Simulation summary

compound & space group & case & method & remark & length of the most stretched Cu–Cu bond at 27.5% tensile strain [Å] & length of the most stretched Cu–Cu bond at 30% tensile strain [Å] \\
\hline
copper & Fm$\bar{3}$m, no. 225 & pulled along [111] under a steady isostatic pressure of 8 GPa, otherwise free to deform, stress and strain zeroed after pressurization & r²SCAN & past the first instability in r2SCAN & 2.939 & 2.983 \\